When an ordered monolayer of the amine C12H27N (R-NH2 → RNH2*, R = dodecyl) on pristine (100) face of TiN (4.48 molecules per nm², 2 per cell) is calculated with optB88-vdW on rev-vdW-DF2 geometries (remark: not checked against measurements; noisy by about 0.05 eV), the work function of the uncoated surface is 3.19 eV.
When the ligand substitution [Ru(H$_{2}$O)$_{6}$]²⁺ + NO$_{3}$⁻ ⇄ [Ru(NO$_{3}$)(H$_{2}$O)$_{5}$]⁺ + H$_{2}$O in aqueous medium (ligand, in any protonation state: nitrate) is calculated with PBE0-D3(BJ)/SMD//B3LYP-D4 with 12 explicit outer waters (remark: the same calculation in ωB97M-V/SMD missed its lab check; the method's mean absolute error on like measurements is 2.2 log units; a structure keeps a stray imaginary mode), the log10 of the binding constant at 25 °C is 4.9.